| Formula | Space group | System | Theory | Result |
|---|---|---|---|---|
| LaNiN | P42/mmc | - | r²SCAN | density of states within about 0.2 eV of the Fermi energy 0.401 states/eV per atom; intraband plasma frequency ωp (isotropic average) 1.813 eV; basal-plane Drude plasma energy ħω_p 1.615 eV; c-axis unscreened plasma energy 2.155 eV; product of resistivity and electron mean free path, averaged over directions 45.02 10⁻¹⁶ Ω m²; (ρλ)_ab 51.29 10⁻¹⁶ Ω m² |
| ScAlCO | P63mc | +1.6% uniaxial strain along [1-100] | r²SCAN | lowest zone-center optical phonon frequency (negative if imaginary) 127.8 cm⁻¹; Tr(κL)/3 at 300 K 24.72 W/(m K); basal-plane (⊥ c) lattice thermal conductivity at T = 300 K 26.12 W/(m K); lattice thermal conductivity in the c direction at 300 K 21.92 W/(m K); mean phonon thermal conductivity κph at 300 K, excluding phonon-isotope scattering 24.74 W/(m K) |